DFT results

According to r2SCAN, diffusion of the Si vacancy along the Σ5 (210)[001] symmetric tilt grain boundary in fluorite NiSi2 (remark: not checked against measurements) has a migration barrier (along [001]) of 0.92 eV, a migration barrier (along [1-20]) of 0.92 eV, a migration barrier in the easiest direction minus the bulk's of -0.46 eV and a migration barrier in the easiest direction minus the bulk's, plus the segregation energy of -0.43 eV.
According to rev-vdW-DF2, the elementary step CH<sub>3</sub>CH(CH<sub>3</sub>)OH* + * → CH<sub>3</sub>CH(CH<sub>3</sub>)O* + H* on Rh(111) has a O-H distance in the transition state (breaking bond) of 1.54 Å, a magnitude of the transition state's imaginary frequency (rigid slab) of 729 cm-1, a net Bader charge on the adsorbate in the transition state of -0.23 e and a zero-point correction to the forward barrier of -0.25 eV.
According to r2SCAN+rVV10, the reaction Al-O + NH3 → Al-NH2 + H-O of one molecule with one Al-O bond in Zr<sub>2</sub>Al<sub>2</sub>O<sub>7</sub> glass (at one 1.96 Å bond picked as typical, with the attacked Al bonded to 5 O, and the leaving O to 1 Al and 2 Zr at angles of 102° and 139° to the bond, before the molecule comes) (remark: a learned potential made the glass) has a Bader charge of the attacked Al of 2.51 e and a Bader charge of the leaving O of -1.38 e.
At the ωB97M(2)//PBE0-D3(BJ) level, the gas-phase reaction Si(OMe)3(OSiH3) → Si(OMe)3 + OSiH3 (remark: not checked against measurements) shows a bond dissociation enthalpy at 298 K of 597.9 kJ/mol.